DFT results

| Compound | Space group | System | Functional | Remark | ΔE$_{sub}$ [eV] |
|---|---|---|---|---|---|
| wolframite-type InVO$_4$ | - | manganese replacing indium (Mn$_\text{In}$), 1 in every 4 substituted | rMS-RPBEl | doubtful: it includes the strain energy of another functional's geometry | -0.25 |
| MgAgBi | P4/nmm, No. 129 | sulfur replacing bismuth (S$_\text{Bi}$), 1 in every 8 substituted | HSE06 | doubtful: it includes the strain energy of another functional's geometry | -0.54 |
| TaCr$_2$ | Fd$\bar{3}$m, No. 227 | bismuth replacing tantalum (Bi$_\text{Ta}$), 1 in every 8 substituted | LAK | - | 3.14 |
| Y2Ni3TiGe4 | P-4m2 | Pd substituting for Ni (8-fold site), 1 in 12 | PBEsol | - | -0.64 |
| Mg$_2$Sc$_3$Cu | P4/mmm, No. 123 | lead replacing magnesium (Pb$_\text{Mg}$), 1 in every 8 substituted | PBEsol | doubtful | -1.23 |
| Pt9Pd2Au | P4/mmm | Zn substituting for Pt (site 3 of 4), 1 in 36 | r2SCAN+rVV10 | doubtful: it includes the strain energy of another functional's geometry | -1.33 |
| K$_3$YCl$_6$ | R$\bar{3}$, No. 148 | fluorine replacing chlorine (F$_\text{Cl}$), 1 in every 18 substituted | SCAN+rVV10 | doubtful: it includes the strain energy of another functional's geometry | -1.95 |
| Ni$_2$B | I4/mcm, No. 140 | gallium replacing boron (Ga$_\text{B}$), 1 in every 8 substituted | HSE06 | - | 1.11 |
| LaRh$_2$Si$_2$N | I4/mmm, No. 139 | phosphorus replacing nitrogen (P$_\text{N}$), 1 in every 5 substituted | N12 | doubtful: it includes the strain energy of another functional's geometry | 2.03 |
| Ag2CdGeS4 | Pna21 | Zn substituting for Cd, 1 in 4 | PBEsol | - | -0.29 |
| beta-CoSO$_4$ | - | phosphorus replacing oxygen (P$_\text{O}$) (3-fold site), 1 in every 32 substituted | PBEsol | not the ground state | 3.46 |
| SnS$_2$ | C2/m, No. 12 | phosphorus replacing sulfur (P$_\text{S}$), 1 in every 24 substituted | HSE06+D3(BJ) | doubtful: it includes the strain energy of another functional's geometry | 2.06 |
| ScTaRuIr | F$\bar{4}$3m, No. 216 | zirconium replacing tantalum (Zr$_\text{Ta}$), 1 in every 8 substituted | r2SCAN+SOC | - | -0.93 |
| YCuTe$_2$ | P2/m, No. 10 | antimony replacing tellurium (Sb$_\text{Te}$) (next to 2 Cu), 1 in every 16 substituted | r2SCAN+SOC | doubtful: it includes the strain energy of another functional's geometry | 1.32 |
| NbPd$_5$Ag$_2$ | I4/mmm, No. 139 | indium replacing palladium (In$_\text{Pd}$) (next to 4 Ag, 2 Nb and 6 Pd), 1 in every 20 substituted | PBEsol | doubtful: it relaxed to a cell whose proportions differ from the given one's by over 8% | -0.09 |
| SrGa$_6$ | P4/mmm, No. 123 | mercury replacing gallium (Hg$_\text{Ga}$) (3-fold site), 1 in every 24 substituted | r2SCAN | - | 0.22 |
| Hf$_5$Ir$_3$ | P6$_3$/mcm, No. 193 | titanium replacing hafnium (Ti$_\text{Hf}$) (8-fold site), 1 in every 20 substituted | MACE-MPA-0 (machine-learned potential) | - | -0.22 |
| chalcopyrite CuBS2 | - | B-site Zn, sublattice concentration 1/10 | r2SCAN+D3(BJ) | - | -0.17 |
| Cr$_2$GaC MAX phase | - | tantalum replacing gallium (Ta$_\text{Ga}$), 1 in every 8 substituted | r2SCAN | doubtful | -1.47 |
| V$_4$MnAl | P4/mmm, No. 123 | zirconium replacing vanadium (Zr$_\text{V}$) (next to 4 Al, 1 Mn and 9 V), 1 in every 16 substituted | MS0 | doubtful: it includes the strain energy of another functional's geometry | 0.39 |
| BaPo | Fm$\bar{3}$m, No. 225 | cesium replacing barium (Cs$_\text{Ba}$), 1 in every 16 substituted | r2SCAN | - | 2.89 |
| AgCuInGaSe$_4$ | I$\bar{4}$, No. 82 | cadmium replacing copper (Cd$_\text{Cu}$), 1 in every 4 substituted | SG4 | - | 0.24 |
| Mg$_2$RuH$_4$ | Cmcm, No. 63 | manganese replacing ruthenium (Mn$_\text{Ru}$), 1 in every 8 substituted | SCAN+rVV10 | doubtful: it includes the strain energy of another functional's geometry | 1.72 |
| Ge$_2$AlTaO$_6$ | - | bismuth replacing germanium (Bi$_\text{Ge}$) in a sheet, 1 in every 6 substituted | MACE-MPA-0 (machine-learned potential) | - | 1.36 |